## 4H-SiC (P63mc), interstitial H next to interstitial O, net spin 1 μB at charge 0 and 0 μB at charge -1, in a metastable form at charge -1
HISS results
remark: one charge is never the lowest (negative U); such values missed their lab check
relaxation energy (charge 0, from the geometry of charge -1): 0.77 eV
Huang Rhys factor (charge 0, from the geometry of charge -1): 20
effective phonon energy (charge 0, along the 0/-1 configuration coordinate): 35 meV
relaxation energy (charge -1, from the geometry of charge 0): 0.54 eV
Huang Rhys factor (charge -1, from the geometry of charge 0): 11
effective phonon energy (charge -1, along the 0/-1 configuration coordinate): 43 meV

## silicon-I, Al substitutional next to an Al substitutional, net spin 0 μB at charge 0 and 1 μB at charge -1
DD-r2SCAN results
remark: such values missed their lab check
relaxation energy (charge 0, from the geometry of charge -1): 0.16 eV
Huang Rhys factor (charge 0, from the geometry of charge -1): 6.5
effective phonon energy (charge 0, along the 0/-1 configuration coordinate): 25 meV
relaxation energy (charge -1, from the geometry of charge 0): 0.24 eV
Huang Rhys factor (charge -1, from the geometry of charge 0): 7.0
effective phonon energy (charge -1, along the 0/-1 configuration coordinate): 35 meV

## cubic Ga7AlAs8 (F-43m, No. 216), Ir atom occupying an Al lattice site, an ordered alloy
hybrid DFT (HSE06) results
remark: a lower state may be missing; unreliable, as a larger cell changes the relaxation energy greatly
relaxation energy (electron capture at charge +1): 0.18 eV
mean phonon energy (electron capture at charge +1): 20 meV

## theta-alumina, N atom occupying an O lattice site, on the O site with 3 Al neighbours at a mean 1.83 Å, net spin 0 μB at charge +3 and 1 μB at charge +2
hybrid DFT (HSE06) results
remark: it has rearranged away from the named sites; the same atoms are lower as another defect; a lower electronic state was found; such values missed their lab check
relaxation energy (charge +3, from the geometry of charge +2): 1.88 eV
relaxation energy (charge +2, from the geometry of charge +3): 5.20 eV

## hexagonal gallium nitride, F atom occupying a N lattice site next to a Mn atom occupying a Ga lattice site, net spin 4 μB at charge +2 and 5 μB at charge +1
DFT (r2SCAN) results
remark: such values missed their lab check
relaxation energy (charge +2, from the geometry of charge +1): 0.60 eV
Huang Rhys factor (charge +2, from the geometry of charge +1): 13
effective phonon energy (charge +2, along the +2/+1 configuration coordinate): 39 meV
relaxation energy (charge +1, from the geometry of charge +2): 0.70 eV
Huang Rhys factor (charge +1, from the geometry of charge +2): 15
effective phonon energy (charge +1, along the +2/+1 configuration coordinate): 40 meV

## polar orthorhombic hafnium oxide (Pca21, No. 29), Sc atom occupying a Hf lattice site, net spin 2 μB at charge +1 and 1 μB at charge 0
DD-r2SCAN results
remark: the same atoms are lower as another defect; from an extrapolated curve; such values missed their lab check
relaxation energy (charge +1, from the geometry of charge 0): 1.19 eV
Huang Rhys factor (charge +1, from the geometry of charge 0): 38

## zinc-blende InP (F-43m), Sb on In's site, net spin 0 μB at charge +2 and 1 μB at charge +1
HISS results
remark: such values missed their lab check
relaxation energy (charge +2, from the geometry of charge +1): 0.31 eV
Huang Rhys factor (charge +2, from the geometry of charge +1): 11
effective phonon energy (charge +2, along the +2/+1 configuration coordinate): 26 meV
relaxation energy (charge +1, from the geometry of charge +2): 0.31 eV
Huang Rhys factor (charge +1, from the geometry of charge +2): 12
effective phonon energy (charge +1, along the +2/+1 configuration coordinate): 25 meV

## monoclinic zirconia, C atom occupying an O lattice site, on the O site with 3 Zr neighbours at a mean 2.09 Å, net spin 1 μB at charge +1 and 0 μB at charge 0, in a metastable form at charge 0
DD-r2SCAN results
remark: one charge is never the lowest (negative U); such values missed their lab check
relaxation energy (charge +1, from the geometry of charge 0): 1.10 eV
Huang Rhys factor (charge +1, from the geometry of charge 0): 22
effective phonon energy (charge +1, along the +1/0 configuration coordinate): 44 meV
relaxation energy (charge 0, from the geometry of charge +1): 1.05 eV
Huang Rhys factor (charge 0, from the geometry of charge +1): 21
effective phonon energy (charge 0, along the +1/0 configuration coordinate): 44 meV

## wurtzite AlN (P63mc), vacancy of Al next to a vacancy of N, net spin 0 μB at charge +2 and 1 μB at charge +1
DD-r2SCAN results
remark: the spin is unsure; may be a broken-symmetry spin state; such values missed their lab check
relaxation energy (charge +2, from the geometry of charge +1): 0.78 eV
Huang Rhys factor (charge +2, from the geometry of charge +1): 12
effective phonon energy (charge +2, along the +2/+1 configuration coordinate): 58 meV
relaxation energy (charge +1, from the geometry of charge +2): 0.83 eV
Huang Rhys factor (charge +1, from the geometry of charge +2): 12
effective phonon energy (charge +1, along the +2/+1 configuration coordinate): 61 meV

## cubic gallium arsenide, C atom occupying an As lattice site next to an As monovacancy, net spin 1 μB at charge +1 and 0 μB at charge 0
DD-r2SCAN results
remark: one charge is never the lowest (negative U); such values missed their lab check
relaxation energy (charge 0, from the geometry of charge +1): 0.66 eV

## tetragonal strontium titanate, Cd atom occupying a Ti lattice site, net spin 1 μB at charge -1 and 0 μB at charge -2
HISS results
remark: one charge is never the lowest (negative U); depends on the cell's size; may include a distortion of the host itself; from an extrapolated curve; such values missed their lab check
relaxation energy (charge -1, from the geometry of charge -2): 1.39 eV
Huang Rhys factor (charge -1, from the geometry of charge -2): 48

## hexagonal lanthanum oxide, C atom occupying an O lattice site, net spin 1 μB at charge +1 and 2 μB at charge 0, in a metastable form at charge +1
DD-r2SCAN results
remark: one charge is never the lowest (negative U); a lower electronic state was found; such values missed their lab check
relaxation energy (charge +1, from the geometry of charge 0): 0.77 eV
Huang Rhys factor (charge +1, from the geometry of charge 0): 24
effective phonon energy (charge +1, along the +1/0 configuration coordinate): 25 meV
relaxation energy (charge 0, from the geometry of charge +1): 0.81 eV
Huang Rhys factor (charge 0, from the geometry of charge +1): 24
effective phonon energy (charge 0, along the +1/0 configuration coordinate): 26 meV

## rutile tin dioxide (P42/mnm, No. 136), Mo atom occupying a Sn lattice site, net spin 0 μB at charge +2 and 1 μB at charge +1
hybrid DFT (HSE06) results
remark: such values missed their lab check
relaxation energy (charge +2, from the geometry of charge +1): 0.86 eV
Huang Rhys factor (charge +2, from the geometry of charge +1): 19
effective phonon energy (charge +2, along the +2/+1 configuration coordinate): 37 meV
relaxation energy (charge +1, from the geometry of charge +2): 0.89 eV
Huang Rhys factor (charge +1, from the geometry of charge +2): 20
effective phonon energy (charge +1, along the +2/+1 configuration coordinate): 37 meV

## HZO (HfZrO4) (Pc, No. 7), Sb atom occupying a Hf lattice site, net spin 1 μB at charge -2 and 0 μB at charge -3, in a metastable form at charge -3
HISS results
remark: one charge is never the lowest (negative U); the same atoms are lower as another defect; from an extrapolated curve; such values missed their lab check
relaxation energy (charge -3, from the geometry of charge -2): 1.64 eV
Huang Rhys factor (charge -3, from the geometry of charge -2): 65

## α-quartz silica, C atom occupying an O lattice site next to interstitial K, net spin 0 μB at charge +3 and 1 μB at charge +2
DFT (r2SCAN) results
remark: it has rearranged away from the named sites; the same atoms are lower as another defect; a lower electronic state was found; the pair isn't bound at some charges; an unsure charge correction; such values missed their lab check
relaxation energy (charge +3, from the geometry of charge +2): 1.68 eV
relaxation energy (charge +2, from the geometry of charge +3): 2.22 eV

## monoclinic IGZO (InGaZnO4) (P2/m, No. 10), Hf atom occupying an In lattice site next to a Ga monovacancy, with its cations ordered, on the In site with 6 O neighbours at a mean 2.19 Å, net spin 1 μB at charge -1 and 0 μB at charge -2
HISS results
remark: such values missed their lab check
relaxation energy (charge -1, from the geometry of charge -2): 1.30 eV
Huang Rhys factor (charge -1, from the geometry of charge -2): 50
effective phonon energy (charge -1, along the -1/-2 configuration coordinate): 22 meV
relaxation energy (charge -2, from the geometry of charge -1): 1.49 eV
Huang Rhys factor (charge -2, from the geometry of charge -1): 44
effective phonon energy (charge -2, along the -1/-2 configuration coordinate): 30 meV